First-principles data

Q: What does r2SCAN give for monoclinic Pd8PtIn2 (space group C2/m, No. 12)?
A: The palladium 4d density of states at the Fermi energy per eV per palladium atom is 0.55, the platinum 5d density of states at the Fermi energy per eV per platinum atom is 1.26, the indium 5s density of states at the Fermi energy per eV per indium atom is 0.054 and the indium 5p density of states at the Fermi energy per eV per indium atom is 0.19.

Task: estimate the r2SCAN result for Sc2Zn3Al (space group P63/mmc) (remark: metallic, and in good metals electrons carry most of the heat).
Answer: Pugh's ratio B/G 1.43, longitudinal wave speed cL 5.89 km s⁻¹, shear sound velocity 3.54 km s⁻¹, Debye sound velocity vD 3.92 km s⁻¹, Debye temp. 455 K and κ_min 1.1 W m-1 K-1

Task: estimate the r2SCAN result for LaRh2Ga5 (space group Immm).
Answer: ⟨V_Bader⟩(La) 22.9 Å^3, ⟨V_Bader⟩(Rh) 20.5 Å^3 and ⟨V_Bader⟩(Ga) 16.3 Å^3

Task: estimate the HSE06 result for trigonal LiTiTe2 (space group P-3m1, No. 164).
Answer: calculated band gap 0.9 eV